DFT results

Ta₃GeC [Cmcm, orthorhombic], (130) face; r2SCAN (remark: on (130), with the saddle 0.14 eV below the gas); activation barrier Ea for dissociative adsorption of NH₃(g) calculated with the r2SCAN functional: 0.00 eV
Pt₁₇WLa₂₇ [P1, triclinic]; r2SCAN; calculated density: 9.57 g cm⁻³; signed distance to the hull of all other phases (positive above): 60 meV atom⁻¹; cohesive energy: 5.63 eV/atom; DOS at the Fermi level: 0.92 per eV per atom
BeZn₄S₅ [I4̄m2, tetragonal]; r2SCAN; calculated density: 3.87 g cm⁻³; signed distance to the hull of all other phases (positive above): 21 meV atom⁻¹; cohesive energy: 3.44 eV/atom
CaCd3O4 [I4/mmm]; HSE06; calculated min. direct gap: 2.68 eV
Sc₆GeS₄ [C2/m, monoclinic]; r2SCAN; calculated density: 3.66 g cm⁻³; signed distance to the hull of all other phases (positive above): 48 meV atom⁻¹; cohesive energy: 5.34 eV/atom; DOS at the Fermi level: 0.49 per eV per atom
ordered AgIn₀.₅Ga₀.₅O₂ [P2/m, monoclinic]; HSE06; calculated min. direct gap: 1.78 eV
CuMgInTe3 [Cm]; HSE06; calculated E_gap: 1.37 eV
HfCa₂O₄ [Pbam, orthorhombic]; G0W0 with spin-orbit coupling; calculated E_gap: 6.27 eV
Ta₃HfSi₂ [Fmm2, orthorhombic], (110) face; r2SCAN; surface formation energy: 2.54 J m⁻²
Mo₇CuBa₂₄O₄₈ [P1, triclinic]; r2SCAN; ΔHf: -2.69 eV/atom
WYN₃ [C2/c, monoclinic], tantalum on the tungsten site; r2SCAN, against HSE06's band edges; donor energy level below the bottom of the conduction band: 2.45 eV; EA − EV: 0.92 eV; deepest defect level measured from the nearest band edge: 0.92 eV
In₂BaF₈ [C2/m, monoclinic]; HSE06; calculated min. direct gap: 6.13 eV
Ga₂₀La₁₂O₄₇Te [P1, triclinic], (011̄) face; r2SCAN (remark: may be polar); surface formation energy: 1.33 J m⁻²
chalcopyrite SnMgP₂; r2SCAN+rVV10; calculated density: 3.44 g cm⁻³; signed distance to the hull of all other phases (positive above): -3 meV atom⁻¹; cohesive energy: 3.50 eV/atom
Ni5Al3 [Cmmm]; r2SCAN; cell volume per atom: 11.3 Å³ per atom
MgBa₂O₃ [C2/c, monoclinic]; DD-r2SCANH with spin-orbit coupling; calculated E_gap: 6.24 eV